Calculated properties

oxygen at an interstitial site near the junction of monoclinic-phase HfO2(001) and amorphous SiO2, 0.3 Å into the monoclinic HfO2 from interface 2, bonded to 2 O at charge +2, bonded to 2 Hf + 1 Si at charge -2
functional: HSE
remark: one site in one model; the defect moves or rebonds away from this site; its depth differs with its charge
total spin magnetization in charge state +1: 1 Bohr magnetons
closest-neighbor bond length of the O atom, to Si, charge state +1: 1.593 Å
intrinsic atomic orbital charge, O atom, q = +1: -0.92 e
max. Hirshfeld spin per atom (O, q = +1): 0.55 Bohr magnetons

near-interface oxygen vacancy in a-ZrO2/a-Al2O3, 0.6 Å from interface 1 in a-ZrO2, coordinated by 3 Zr
functional: HSE
remark: one site in one model
total spin magnetization in charge state +1: 1 Bohr magnetons
d(Zr–Zr), shortest across the vacancy in the +1 charge state: 3.52 Å
max. Hirshfeld spin per atom (Zr, q = +1): 0.46 Bohr magnetons

Hf on Si's site near the interface of orthorhombic Hf0.5Zr0.5O2(100) on amorphous SiO2, 1.2 Å into the amorphous SiO2 from interface 2, at a site bonded to 4 O
functional: HSE
remark: one site in one model; its rebonding leaves an atom further out short of a bond
total spin magnetization in charge state +1: 1 Bohr magnetons
closest-neighbor bond length of the Hf atom, to O, charge state +1: 1.951 Å
intrinsic atomic orbital charge, Hf atom, q = +1: 1.62 e
max. Hirshfeld spin per atom (O, q = +1): 0.49 Bohr magnetons

C on Si's site near the interface of nitrided SiO2 on the polar faces of 4H-SiC, 0.7 Å into the 4H-SiC from interface 1, the Si face, (0001), of 4H-SiC against nitrided SiO2, at a site bonded to 3 C + 1 N
functional: HSE
remark: one site in one model
total spin magnetization in charge state 0: 0.00 Bohr magnetons
closest-neighbor bond length of the C atom, to N, charge state 0: 1.535 Å
intrinsic atomic orbital charge, C atom, q = 0: 0.19 e

O interstitial near the interfaces of a HfO2/SiO2/Si(001) gate stack, 1.9 Å into the amorphous HfO2 from interface 2, the first interface of SiO2 with HfO2, bonded to 2 Hf + 1 O at charge 0, bonded to 3 Hf at charge -2
functional: HSE
remark: one site in one model
total spin magnetization in charge state 0: 0.00 Bohr magnetons
shortest bond length of the O atom, to O, charge state 0: 1.453 Å
intrinsic atomic orbital charge, O atom, q = 0: -0.41 e

near-interface Ga vacancy in a pseudomorphic Al0.5Ga0.5N/GaN(0001) heterostructure, interface 1 (Ga-polar (0001) GaN vs Al0.5Ga0.5N), 4.1 Å into Al0.5Ga0.5N, 4 N nearest neighbours
functional: HSE
remark: one site in one model
total spin magnetization in charge state 0: 3 Bohr magnetons
d(N–N), shortest across the vacancy in the 0 charge state: 3.47 Å
max. Hirshfeld spin per atom (N, q = 0): 0.63 Bohr magnetons

a Mo vacancy near the interface of amorphous HfO2 on monolayer MoS2, 3.1 Å into the monolayer MoS2 from interface 2, at a site bonded to 6 S
functional: HSE06+D3(BJ)
remark: one site in one model; the carrier is trapped on other atoms nearby
total spin magnetization in charge state -1: 1 Bohr magnetons
d(S–S), shortest across the vacancy in the -1 charge state: 2.03 Å
max. Hirshfeld spin per atom (Mo, q = -1): 0.57 Bohr magnetons

Si interstitial near the SiO2/Si3N4 interface, 1.8 Å into the amorphous SiO2 from interface 1, bonded to 1 N + 2 O + 1 Si at charge +2, bonded to 2 O + 2 Si at charge 0
functional: HSE
remark: one site in one model; the defect moves or rebonds away from this site
total spin magnetization in charge state +2: 0.00 Bohr magnetons
closest-neighbor bond length of the Si atom, to O, charge state +2: 1.632 Å
intrinsic atomic orbital charge, Si atom, q = +2: 1.22 e